Computed values

compound, space group, theory, result
Hf-Ru-In compound Hf5Ru6In, Immm, DFT (r2SCAN), interband ε2 (0.5 eV) 23; interband ε2 (0.75 eV) 15; interband ε2 (1 eV) 16; interband ε2 (1.25 eV) 23; interband ε2 (1.5 eV) 26; interband ε2 (2 eV) 20
V-Rh-Ir compound VRhIr6, P4/mmm, DFT (r2SCAN), interband ε2 (0.5 eV) 173; interband ε2 (0.75 eV) 88; interband ε2 (1 eV) 67; interband ε2 (1.25 eV) 50; interband ε2 (1.5 eV) 50; interband ε2 (2 eV) 42
Sc-Rh-In-Ga compound Sc2Rh4InGa, P4/mmm, DFT (r2SCAN), interband ε2 (0.5 eV) 45; interband ε2 (0.75 eV) 46; interband ε2 (1 eV) 40; interband ε2 (1.25 eV) 33; interband ε2 (1.5 eV) 28; interband ε2 (2 eV) 16
Y-Ag-Cd compound Y2Ag3Cd3, R3m, DFT (r2SCAN), interband ε2 (3 eV) 11; interband ε2 (5 eV) 9.0